DFT results

## AgAl8 in I4/mmm, (110) surface plane, t_film = 12.1 Å
r2SCAN results
workfunction: 4.49 eV

## Mg8La, (110)-oriented film, approx. thickness: 14 Å, orientation: {100} (parent cubic basis), substitution: Cd for outermost Mg
HSE03+SOC results
workfunction: 3.68 eV

## USiS in P4/nmm, (100) surface plane, t_film = 7.4 Å
r2SCAN results
workfunction: 3.93 eV

## CaPtP in P63/mmc, (11-20) surface plane, t_film = 8.0 Å
rev-vdW-DF2 results
workfunction: 4.06 eV

## TaMo in P4mm, (110) surface plane, t_film = 9.0 Å
r2SCAN results
workfunction: 4.62 eV

## LaPtGa2Al in Imm2, (100) surface plane, t_film = 4.3 Å
r2SCAN results
workfunction: 3.98 eV

## Rh2Co3 in R-3m, (10-11) surface plane, t_film = 8.9 Å
r2SCAN results
workfunction: 4.53 eV

## ScCuIn in P63/mmc, (11-20) surface, 4.5 Å film
r2SCAN results
workfunction: 4.17 eV